Computed values

orthorhombic CaAg2 (Imma, No. 74) by r²SCAN => 1D u_rms(Ca) at 0 K 0.057 Å, 1D u_rms(Ag) at 0 K 0.046 Å